Simulation summary

Within r²SCAN+rVV10, SrN (C2/m) is found to have a calculated energy gap of 0.55 eV.